First-principles data

Compound	Space group	Method	Remark	Mixing energy relative to Zn₅SSe₄ and Mg₅SSe₄ in the I4̄ structure [meV atom⁻¹]
monoclinic Zn₂Mg₃SSe₄	No. 5	PBEsol+D3(BJ)	doubtful: it includes the strain energy of another functional's geometry	14.08